When Fe2NbSn in Fm-3m is calculated with r2SCAN (remark: metallic, and in good metals electrons carry most of the heat), the Pugh's ratio B/G is 1.80, the longitudinal sound velocity is 5.42 km s⁻¹, the speed of sound (transverse waves) is 3.06 km s⁻¹, the mean sound velocity v_m is 3.41 km s⁻¹, the Debye characteristic temperature is 412 K and the lower limit of lattice thermal conductivity is 1.1 W m⁻¹ K⁻¹. When Pd7HfP2 in #139 is calculated with r2SCAN, the Hf 5d partial density of states at the Fermi level per eV per Hf atom is 0.19, the Pd 4d partial density of states at the Fermi level per eV per Pd atom is 0.26 and the P 3p partial density of states at the Fermi level per eV per P atom is 0.51. We ran HSE06 on MgTe in #129 and found that its computed bandgap is 2.58 eV. In the lab, MgTe (phase not stated) shows a band gap of 3.6 eV. When Rh5NiFe4 in #123 is calculated with r2SCAN, the Fe 3d partial density of states at the Fermi level per eV per Fe atom is 0.55, the Ni 3d partial density of states at the Fermi level per eV per Ni atom is 0.92 and the Rh 4d partial density of states at the Fermi level per eV per Rh atom is 0.24. When AlCu2Ni5 in #55 is calculated with r2SCAN, the N(E_F) is 0.67 per eV per atom. We ran r2SCAN on AgNa4F5 in #71 and found that its closest Na–F contact distance is 2.25 angstrom and its closest Ag–F contact distance is 2.34 angstrom. When ordered Y3PtTe1.5S0.5 in #12 is calculated with r²SCAN+rVV10, the interband contribution to ε_2 at 3 eV is 8.5 and the interband contribution to ε_2 at 5 eV is 8.6. When Zn2CuPd in #59 is calculated with r2SCAN, the closest Cu–Zn contact distance is 2.61 angstrom and the closest Pd–Zn contact distance is 2.62 angstrom. When Al3CuNb2 in #166 is calculated with r2SCAN, the elastic shear modulus is 126 GPa, the elastic modulus (E) is 301 GPa, the Poisson's ratio is 0.19, the D_calc is 6.06 g/cm3, the bulk modulus under hydrostatic loading is 163 GPa and the universal elastic anisotropy index is 0.01. We ran r2SCAN on PtPdIrRu in #99 and found that its 450 nm reflectance is 73 %, its 550 nm reflectance is 77 %, its 633 nm reflectance is 81 % and its 650 nm reflectance is 81 %. When Ru2FeScC in #123 is calculated with r2SCAN, the mean net atomic charge of Sc from Bader analysis is 1.59 e, the mean net atomic charge of Fe from Bader analysis is 0.41 e, the mean net atomic charge of Ru from Bader analysis is -0.40 e and the mean net atomic charge of C from Bader analysis is -1.19 e. We ran r2SCAN on Ir3Co3Cr2 in #187 and found that its real part of the dielectric constant at a wavelength of 633 nm is -0.76 and its imaginary dielectric function ε_2(633 nm) is 47.